According to LDA, SrSc2B2O7 [R32] (on the lattice of BaSc2B2O7) has a CBM effective mass of 0.57 m₀.

According to r2SCAN, gallium germanide (Ga₄Ge) [#166] (remark: doubtful: the gap is so narrow that the bands may be inverted) has a CBM effective mass of 0.19 m₀.

According to SCAN, LaYAl2O6 [Pm] has a CBM effective mass of 0.52 m₀.

According to PBE, tungsten molybdenum telluride (WMoTe₄) [#187] has a CBM effective mass of 0.52 m₀.